First-principles data

Crystal; Case; Theory; Minimum center–ligand bond length r(Mn–F) [angstrom]; Maximum Mn–F distance (central atom to ligand) [angstrom]; Smallest angle subtended at manganese by two bonded fluorine atoms [deg]; Widest F–Mn–F angle [deg]
gaseous MnF4; name: manganese tetrafluoride; ωB97X-D3(BJ); 1.680; 1.722; 102; 138